Task: estimate the PET-OMat-S (machine-learned potential) result for LiB (P6$_3$/mmc) (+6.75% shear strain between [0001] and [1-100]).
Answer: energy relative to the unstrained cell 1.096 meV/atom and shear stress 0.445 GPa

Task: estimate the PBEsol result for CdZnO$_2$ (P3m1) (+1% uniaxial strain along [0001]).
Answer: energy relative to the unstrained cell 0.481 meV/atom and uniaxial stress, positive in tension 1.253 GPa

Q: What does PET-OMAD-S (machine-learned potential) give for LaCuOSe (P4/nmm) (+2% biaxial strain in the (001) plane, other dimensions held)?
A: The energy relative to the unstrained cell is 8.224 meV/atom and the mean in-plane stress, positive in tension is 3.676 GPa.

Q: What does PET-OMat-S (machine-learned potential) give for PbSnSTe (R3m) (+2.4% biaxial strain in the (0001) plane, other dimensions held)?
A: The energy relative to the unstrained cell is 9.111 meV/atom and the mean in-plane stress, positive in tension is 1.915 GPa.

Task: estimate the PET-OMAD-S (machine-learned potential) result for SnGe6Si (R3m) (+2% biaxial strain in the (11-20) plane, other dimensions held).
Answer: energy relative to the unstrained cell 8.387 meV/atom and mean in-plane stress, positive in tension 2.712 GPa

Task: estimate the SevenNet-l3i5 (machine-learned potential) result for Ti$_2$Pd$_3$ (Cmcm) (+3.6% shear strain between [010] and [001]).
Answer: energy relative to the unstrained cell -0.095 meV/atom and shear stress -0.062 GPa

Task: estimate the r2SCAN result for BaSrHf2O6 (P4/mmm) (+2.4% shear strain between [110] and [001]).
Answer: energy relative to the unstrained cell 2.391 meV/atom and shear stress 2.266 GPa

Task: estimate the SevenNet-0 (machine-learned potential) result for PrHg$_2$ (P6/mmm) (+2.4% shear strain between [1-100] and [0001]) (remark: not the ground state).
Answer: energy relative to the unstrained cell 0.809 meV/atom and shear stress 0.407 GPa

Task: estimate the CHGNet 0.3.0 (machine-learned potential) result for LiAg3Cl4 (P-43m) (-1% biaxial strain in the (001) plane).
Answer: energy relative to the unstrained cell -0.036 meV/atom and mean in-plane stress, positive in tension 0.014 GPa

Task: estimate the PBEsol result for cubic CsPbBr$_3$ (Pm$\bar{3}$m) (-1.5% uniaxial strain along [110]).
Answer: energy relative to the unstrained cell 0.427 meV/atom and uniaxial stress, positive in tension -0.217 GPa

Task: estimate the GFN1-xTB (tight binding) result for AlAs (+2.25% biaxial strain in the (001) plane, other dimensions held).
Answer: energy relative to the unstrained cell 9.078 meV/atom and mean in-plane stress, positive in tension 2.870 GPa

Q: What does PET-OMat-S (machine-learned potential) give for Fe$_2$CoPd$_5$ (P4/mmm) (+0.75% biaxial strain in the (100) plane)?
A: The energy relative to the unstrained cell is 1.460 meV/atom and the mean in-plane stress, positive in tension is 2.192 GPa.

Task: estimate the PET-MAD-S 1.6 (machine-learned potential) result for SiO$_2$ (P6$_2$22) (-0.75% uniaxial strain along [0001]).
Answer: energy relative to the unstrained cell 0.214 meV/atom and uniaxial stress, positive in tension -0.693 GPa

Task: estimate the CHGNet 0.3.0+D3(BJ) (machine-learned potential) result for SiBr3 (C2/m) (+3.38% shear strain between [100] and [010]).
Answer: energy relative to the unstrained cell 0.356 meV/atom and shear stress 0.112 GPa

Q: What does PET-OMat-S (machine-learned potential) give for ScBi$_2$FeO$_6$ (R3) (+4.5% shear strain between [11-20] and [0001]) (remark: not the ground state)?
A: The energy relative to the unstrained cell is 3.795 meV/atom and the shear stress is 1.998 GPa.

Task: estimate the SevenNet-l3i5 (machine-learned potential) result for Ti$_4$Co$_5$Pt (P4/mmm) (+3% biaxial strain in the (001) plane, other dimensions held).
Answer: energy relative to the unstrained cell 24.40 meV/atom and mean in-plane stress, positive in tension 9.425 GPa

Q: What does PBE give for a sheet of Ga2TeSe (+3% uniaxial strain along a shortest lattice vector)?
A: The energy relative to the unstrained cell is 4.933 meV/atom and the uniaxial stress, positive in tension is 1.574 N/m.

Task: estimate the PBEsol result for AuCu$_5$I$_6$ (P3m1) (-1% biaxial strain in the (11-20) plane).
Answer: energy relative to the unstrained cell 1.169 meV/atom and mean in-plane stress, positive in tension -0.656 GPa

Task: estimate the PBE result for ZnTiBi$_2$ (P3m1) (+2.4% biaxial strain in the (0001) plane).
Answer: energy relative to the unstrained cell 5.740 meV/atom and mean in-plane stress, positive in tension 1.204 GPa

Q: What does MACE-MPA-0 (machine-learned potential) give for stannite Cu$_2$MnSnS$_4$ (I$\bar{4}$2m) (+3% biaxial strain in the (110) plane, other dimensions held)?
A: The energy relative to the unstrained cell is 15.40 meV/atom and the mean in-plane stress, positive in tension is 3.735 GPa.

Q: What does PET-MAD-S 1.6 (machine-learned potential) give for HfZr$_2$V$_2$N$_5$ (R$\bar{3}$m) (+3% biaxial strain in the (11-20) plane)?
A: The energy relative to the unstrained cell is 25.68 meV/atom and the mean in-plane stress, positive in tension is 12.48 GPa.

Task: estimate the PBEsol result for Ge$_3$Si (P$\bar{6}$m2) (+2% uniaxial strain along [0001]).
Answer: energy relative to the unstrained cell 4.332 meV/atom and uniaxial stress, positive in tension 3.179 GPa

Task: estimate the SevenNet-0 (machine-learned potential) result for SnPbHf$_2$O$_6$ (Amm2) (+2% biaxial strain in the (010) plane).
Answer: energy relative to the unstrained cell 7.807 meV/atom and mean in-plane stress, positive in tension 4.189 GPa

Task: estimate the PET-MAD-S 1.6 (machine-learned potential) result for SiSbAsO$_7$ (P6$_3$) (+2.4% biaxial strain in the (11-20) plane).
Answer: energy relative to the unstrained cell 8.051 meV/atom and mean in-plane stress, positive in tension 3.929 GPa